Simulation summary

We ran r2SCAN meta-GGA on W2CrO9 in P4/mmm (keeping the W2MoO9 lattice) and found that its near-Fermi-level density of states (DOS, window half-width ≈ 0.4 eV) is 0.410 states/eV per atom and its highest spin magnetic moment among all atomic sites is 1.656 μ_B.

We ran DFT (PBEsol) on Ti2AlN3 in P63mc and found that its near-Fermi-level density of states (DOS, window half-width ≈ 0.4 eV) is 0.394 states/eV per atom.

We ran DFT (PBE) on AuCu5Sn6 in C2/m (uniaxial [100] strain of +1.5%) and found that its near-Fermi-level density of states (DOS, window half-width ≈ 0.4 eV) is 0.360 states/eV per atom, its energy difference ΔE with respect to the unstrained lattice is 1.057 meV/atom and its uniaxial stress (+ tensile, − compressive) is 0.904 GPa.

When ZrTaSi4 in Pmma is calculated with DFT-LDA, the near-Fermi-level density of states (DOS, window half-width ≈ 0.4 eV) is 0.391 states/eV per atom.

We ran DFT (PBE) on pyrite-type iridium diselenide and found that its near-Fermi-level density of states (DOS, window half-width ≈ 0.4 eV) is 0.698 states/eV per atom.

When PdNi7Si8 in Cm (under biaxial strain of -3% in the (001) plane) is calculated with PW91, the near-Fermi-level density of states (DOS, window half-width ≈ 0.4 eV) is 0.305 states/eV per atom.

When Si5C7 in Amm2 (pressure: 1 GPa) is calculated with r²SCAN+rVV10, the near-Fermi-level density of states (DOS, window half-width ≈ 0.4 eV) is 0.226 states/eV per atom.

When Fe2PtPd9 in P4/mmm is calculated with DFT (PBEsol), the near-Fermi-level density of states (DOS, window half-width ≈ 0.4 eV) is 1.077 states/eV per atom, the spin polarization around the Fermi energy is -26.68 % and the highest spin magnetic moment among all atomic sites is 3.230 μ_B.

When Mo2SeTe3 in P21/m (+1.12% shear, axes [001] and [010]) is calculated with r²SCAN+D3(BJ), the near-Fermi-level density of states (DOS, window half-width ≈ 0.4 eV) is 0.290 states/eV per atom, the energy difference ΔE with respect to the unstrained lattice is 0.170 meV/atom and the shear stress τ is 0.213 GPa.

We ran DFT (PBEsol) on titanium monosilicide in Cmcm and found that its near-Fermi-level density of states (DOS, window half-width ≈ 0.4 eV) is 0.605 states/eV per atom.

We ran optB88-vdW on IrCo in R-3m (uniaxial [0001] strain of +2.4%) and found that its near-Fermi-level density of states (DOS, window half-width ≈ 0.4 eV) is 1.317 states/eV per atom and its highest spin magnetic moment among all atomic sites is 1.430 μ_B.

We ran RPBE on Hf3ZrTi2N6 in Pm (under biaxial strain of +1.5% in the (001) plane) and found that its near-Fermi-level density of states (DOS, window half-width ≈ 0.4 eV) is 0.373 states/eV per atom.